Computed values

B₂CoIrSr [No. 119] was studied in DFT-r2SCAN, where its calculated bandgap energy equals 0.00 eV. Within r²SCAN+D3(BJ), Cl_Se in La₄SSeTe₂ [No. 10] (site fraction 1/4) (remark: doubtful: the average over energy may be far from the value at the Fermi level itself, and can even change the other way) is found to have a N(E) within ~0.4 eV of EF of 0.530 states/eV per atom.